DFT results

rutile (titania), H_i-Mg_Ti pair, charge 0, spin 1/2, about C1 symmetry, nucleus: H with 1 O at 0.98 Å and 1 Ti at 2.37 Å, part of the defect, 3.3 Å from the atom with the most spin; r2SCAN on HSE06 geometries (remark: this charge is never the stable one); isotropic component of the ¹H hyperfine tensor: 0.17 MHz; axial component b of the ¹H hyperfine tensor (with A∥ = a + 2b): 1.71 MHz; atomic spin population (Voronoi partitioning): 0.000 electrons
polar orthorhombic hafnium dioxide [Pca21], H_i-Sr_Hf pair, charge 0, spin 1/2, about C1 symmetry, nucleus: H with 1 O at 0.97 Å, 1 Sr at 2.41 Å and 1 Hf at 2.48 Å, part of the defect, 3.54 Å from the atom with the most spin; DD-PBE0 on HSE06 geometries (remark: this charge is never the stable one; the electron may be partly the host's own); isotropic component of the ¹H hyperfine tensor: -0.01 MHz; axial component b of the ¹H hyperfine tensor (with A∥ = a + 2b): 1.26 MHz; atomic spin population (Voronoi partitioning): 0.000 electrons